## TlAgZn2As2S6 [I-42m]
r2SCAN results
net magnetic moment μ: 0.00 μB/atom

## Ac2PbSe [Cmcm]
r2SCAN+rVV10 results
net magnetic moment μ: 0.00 μB/atom

## HoCoNi2B2 [Cmmm]
r2SCAN results
remark: 4f moments left out
net magnetic moment μ: 0.00 μB/atom

## MgCdO2 [R-3m]
r2SCAN results
net magnetic moment μ: 0.00 μB/atom

## Si3B4O12 [P1]
r2SCAN+rVV10 results
net magnetic moment μ: 0.00 μB/atom

## Na2TaNbO4 [Pm]
r2SCAN results
net magnetic moment μ: 0.00 μB/atom

## HgZnO2 [R-3m]
HSE06 results
net magnetic moment μ: 0.00 μB/atom

## ReTcO6 [Fm-3m]
r2SCAN results
net magnetic moment μ: 0.00 μB/atom